{"formula": "tetragonal ordered Hf0.5Zr0.5Se2", "sg": "No. 115", "xc": "r²SCAN", "remark": "without LO-TO splitting", "top zone-centre optical mode [cm-1]": 240}
{"formula": "rhombohedral InBPAs", "sg": "No. 160", "xc": "revPBE", "remark": "without LO-TO splitting", "top zone-centre optical mode [cm-1]": 690}
{"formula": "tetragonal VCo4Si10", "sg": "No. 139", "xc": "MACE-MPA-0 (machine-learned potential)", "remark": "without LO-TO splitting", "top zone-centre optical mode [cm-1]": 377}
{"formula": "tetragonal ordered Ba0.5Ca0.5TiO3", "sg": "No. 99", "xc": "GGA-PBE", "remark": "without LO-TO splitting", "top zone-centre optical mode [cm-1]": 830}
{"formula": "trigonal AgCuCl2", "sg": "No. 156", "case": "under biaxial strain of +3.6% in the (0001) plane", "xc": "MACE-MPA-0+D3(BJ) (machine-learned potential)", "remark": "without LO-TO splitting", "top zone-centre optical mode [cm-1]": 247}
{"formula": "tetragonal KLaHf2Se6", "sg": "No. 123", "xc": "revPBE", "remark": "without LO-TO splitting", "top zone-centre optical mode [cm-1]": 254}
{"formula": "tetragonal ordered W0.5Mo0.5Se3", "sg": "No. 123", "xc": "PET-OMAD-S (machine-learned potential)", "remark": "without LO-TO splitting", "top zone-centre optical mode [cm-1]": 264}
{"formula": "K4ZnBiAs", "sg": "R3m", "xc": "GGA-PBE", "remark": "without LO-TO splitting", "top zone-centre optical mode [cm-1]": 286}